{"compound": "stannite-type Cu2CdSnSe4", "system": "tin-site nickel, 1 in every 4 substituted", "method": "hybrid DFT (HSE06)", "remark": "doubtful: it includes the strain energy of another functional's geometry", "substitution energy [eV]": 1.62}
{"compound": "wurtz-stannite MgCu2SiSe4", "system": "silicon-site platinum, 1 in every 4 substituted", "method": "hybrid DFT (HSE06)", "substitution energy [eV]": 2.67}
{"compound": "YbNiSb", "space_group": "F-43m, No. 216", "system": "nickel-site cobalt, 1 in every 8 substituted", "method": "DFT (PBEsol)", "substitution energy [eV]": 0.78}
{"compound": "Ti6PdBi", "space_group": "Pm-3, No. 200", "system": "bismuth-site germanium, 1 in every 4 substituted", "method": "PET-OMAD-S (machine-learned potential)", "substitution energy [eV]": -1.29}
{"compound": "Pt4GaSi", "space_group": "P4/mmm", "system": "Cu substituting for Ga, 1 in 4", "method": "hybrid DFT (HSE06)", "substitution energy [eV]": 2.10}
{"compound": "BaIn4Ga3", "space_group": "P4/mmm, No. 123", "system": "barium-site rubidium, 1 in every 4 substituted", "method": "DFT (PBEsol)", "substitution energy [eV]": 1.35}
{"compound": "Cs2RbFeF6", "space_group": "Fm-3m, No. 225", "system": "iron-site cadmium, 1 in every 4 substituted", "method": "DFT (r2SCAN)", "remark": "doubtful: it includes the strain energy of another functional's geometry", "substitution energy [eV]": 3.83}
{"compound": "ZrRhSn", "space_group": "P-62c, No. 190", "system": "rhodium-site silver (9-fold site), 1 in every 12 substituted", "method": "optB88-vdW", "remark": "doubtful: it includes the strain energy of another functional's geometry", "substitution energy [eV]": 2.16}
{"compound": "InAl3P3As", "space_group": "P1, No. 1", "system": "aluminum-site tin (site 2 of 3), 1 in every 12 substituted", "method": "DFT (r2SCAN)", "substitution energy [eV]": 2.33}
{"compound": "La2PtAl6Si4", "space_group": "R-3m, No. 166", "system": "silicon-site gallium (site 1 of 2), 1 in every 16 substituted", "method": "r²SCAN+SOC", "remark": "doubtful: it includes the strain energy of another functional's geometry", "substitution energy [eV]": 0.03}
{"compound": "Y5PtSe4", "space_group": "Fmmm", "system": "S substituting for Se (site 1 of 2), 1 in 12", "method": "PET-OMAD-S (machine-learned potential)", "substitution energy [eV]": -0.46}
{"compound": "CaPd2Au4", "space_group": "I4/mmm, No. 139", "system": "palladium-site cadmium, 1 in every 8 substituted", "method": "hybrid DFT (HSE06)", "substitution energy [eV]": -0.41}
{"compound": "HfPtGa", "space_group": "P-62c, No. 190", "system": "gallium-site indium, 1 in every 12 substituted", "method": "DFT (r2SCAN)", "substitution energy [eV]": 0.60}
{"compound": "Ti6NO", "space_group": "R-3, No. 148", "system": "oxygen-site carbon, 1 in every 4 substituted", "method": "DFT (r2SCAN)", "substitution energy [eV]": 4.09}
{"compound": "pyrite-type PdSe2", "system": "palladium-site bismuth, 1 in every 8 substituted", "method": "SCAN+rVV10", "remark": "doubtful: it includes the strain energy of another functional's geometry", "substitution energy [eV]": 1.15}
{"compound": "YWN3", "space_group": "Pm", "system": "O substituting for N (site 2 of 3), 1 in 21", "method": "DFT (r2SCAN)", "substitution energy [eV]": -2.55}